With r²SCAN, we obtain for sulfur substituting for arsenic neighboring zinc substituting for gallium in zinc-blende gallium arsenide (trigonal C_3v center, charge q = 0) a mean distance from S to 3 Ga neighbours (for the defect's S, 64-site cell, one k-point) of 2.445 Å and a net spin moment of 0 μB.